DFT results

| crystal | symmetry | method | remark | formation enthalpy [eV per atom] |
|---|---|---|---|---|
| LiTaRu2 | Fm-3m | MACE-MPA-0 (machine-learned potential) | - | -0.19 |
| PtZnAl4 | I422 | DFT-PBEsol | doubtful: it includes the strain energy of another functional's geometry | -0.37 |